Task: estimate the r2SCAN+D4 result for Tl5AlAu6Ba2 in Pm, #6.
Answer: ΔE_f -0.4 eV atom⁻¹

Task: estimate the HSE06 result for NbRb3O4 in I-42m, #121.
Answer: lattice parameter along the a axis 5.948 Å, c 11.13 Å, density 3.486 g/cm3, ⟨d_NN⟩ 2.212 Å, shortest Rb–neighbor distance in the first coordination shell 2.780 Å and distance from Rb to its farthest first-shell neighbor 2.894 Å